First-principles data

Task: estimate the PBE0-D3(BJ)//ωB97X-D3(BJ) result for CFClI⁻ formation by electron attachment to gas-phase CFCl2I with loss of a neutral chlorine atom (remark: not checked against measurements).
Answer: thermochemical threshold energy at 0 K 0.91 eV

Q: What does r2SCAN-D4//PBE0-D3(BJ) give for the gas-phase reaction ZrCl3(NSi2H6) → ZrCl3 + NSi2H6 (NSi2H6: disilylamido) (remark: not checked against measurements)?
A: The bond dissociation enthalpy at 298 K is 432.4 kJ/mol.

Q: What does r²SCAN give for tetragonal P42/nmc ZrO2 with Ba substituting 3.12% of the cation sites and charge-compensating vacancies on 1.56% of the O sites (εxx = εyy = +2% referred to the polar phase's (111) plane, this phase's own lowest-energy orientation, one SQS realization, Zr31BaO63) (remark: not checked against measurements; the tetragonal cell is distorted, and is tetragonal only on average)?
A: The shortest edge of the pseudocubic cell is 5.141 Å, the middle edge of the pseudocubic cell is 5.167 Å and the longest edge of the pseudocubic cell is 5.266 Å.

Q: What does transition-state theory on rev-vdW-DF2//r2SCAN+rVV10 give for the reaction MoOCl4 → MoOCl3* + Cl* at a full inhibitor layer of pyridine (bound by pyridine → C5H4N* + ½ H2; 4.7 per nm²) on bare (110) face of tungsten (cell footprint 1.48 nm², gas pressure set to 10 Pa) (remark: not checked against measurements; each molecule is taken to wait as the bound ion; the adsorbed precursor is ionized, so this holds only at about one per cell; the inhibitors move aside, over an unknown barrier; the product can fall back, so it assumes a further step that takes 1 s; with estimated vibrations)?
A: The log10 of the net rate per site in s⁻¹, ignoring competing reactions (250 °C) is -11.8, the log10 of the net rate per site in s⁻¹, ignoring competing reactions (400 °C) is -9.5 and the log10 of the net rate per site in s⁻¹, ignoring competing reactions (550 °C) is -8.4.

Q: What does rev-vdW-DF2 give for the band of the O-H stretch of OH bonded to two Hf (the highest in wavenumber of 3 such; one mode per cell) on a-HfO2 terminated by OH at an areal density of 6.7 nm⁻² (1.2 nm² supercell) (remark: one small patch, and a learned potential made the glass)?
A: The mean length of the stretching bonds is 0.969 Å.

Q: What does r²SCAN give for an O atom (neighbours Ga at 1.86 Å (which has 5 O), Ga at 1.86 Å (5 O), Ga at 1.90 Å (5 O); H at 2.23 Å; 2.23 Å from the defect) at interstitial H (charge 0; as unbonded H; nearest metals Ga at 2.4 Å, Ga at 2.7 Å, Ga at 2.8 Å, Ga at 2.9 Å and Ga at 3.0 Å) in Ga2O3 with an amorphous structure (remark: a learned potential made the glass; this form is never the stable one in HSE06)?
A: The isotropic ¹⁷O hyperfine coupling is -47.2 MHz, the principal ¹⁷O hyperfine value (smallest in size) is -35.8 MHz, the principal ¹⁷O hyperfine value (middle in size) is -35.9 MHz and the principal ¹⁷O hyperfine value (largest in size) is -69.8 MHz.

Q: What does RPBE-D3//r2SCAN+rVV10 give for HfCl4 adsorbed on silicon (100)-(2×1) with one NH2 and one H on every dimer, the NH2 groups lined up on the same side of the row (non-dissociative adsorption, θ = 0.85 nm⁻²) (remark: not checked against measurements)?
A: The adsorption energy (negative if bound) is -1.55 eV.

Q: What does r2SCAN+rVV10 give for wurtzite AlN alloyed with Ca and V at 4.17% and 2.08% of the cation sites, respectively (stress-free, single Al45Ca2VN48 special quasirandom structure, collective polarization reversal through the hexagonal-BN-like intermediate)?
A: The volume per cation site (at the transition state) is 20.11 Å³, the c/a ratio (at the transition state) is 1.299 and the calculated band gap (at the transition state) is 0.81 eV.